Calculated properties

The reaction Al(PMe3)* + 3 F* → Al vacancy + AlF3(PMe3)(g) at a top Al atom (originally bonded to 5 F) on α-AlF3, (11-20) surface (simulation cell with a 1.39 nm² cross-section parallel to the surface) was studied in RPBE//r2SCAN+rVV10 (remark: not checked against measurements), where its desorption energy of the etch product equals 1.67 eV.
Within r2SCAN+rVV10, the reaction Al(dmae)2* + F* → Al vacancy + AlF(dmae)2(g) (dmae = 2-dimethylaminoethoxide) at a top Al atom (originally bonded to 3 O and 3 F) on fluorinated α-Al2O3(0001), with 15.3 F per nm² (1.37 nm² cell) (remark: not checked against measurements; a state may be metastable) is found to have a desorption energy of the etch product of 3.15 eV.